Calculated properties

Within r2SCAN, interstitial C at the Σ75 (3 -4 0)/(2 -11 10) 52.2° asymmetric grain boundary in CsCl-type NiAl (site ranked 2 of 108 by stability with a machine-learned interatomic potential (1 = most stable), 0.81 solute atoms/nm²) (remark: not checked against measurements; may depend on the cell's size) is found to have a segregation energy from its most stable site in bulk NiAl (negative if bound) of -1.82 eV.